Crystal & Symmetry & Theory & Density ρ [g/cc] & Energy above the convex hull of competing phases [meV/atom] & Cohesive energy E$_{c}$ [eV atom⁻¹] & N(E$_{F}$) [per eV per atom] \\
\hline
AcSiH & #63 & DFT (r2SCAN) & 6.96 & -82 & 4.25 & 0.18 \\
CsRh2As2 & I4/mmm & DFT (r2SCAN) & 6.76 & -142 & 4.19 & 0.29 \\